Sr2AgLiAs2 (P-4m2, tetragonal) by WC (remark: doubtful: it includes the strain energy of another functional's geometry) -> alloy formation enthalpy from the P4/nmm parent compounds LiSrAs and AgSrAs -22.17 meV atom⁻¹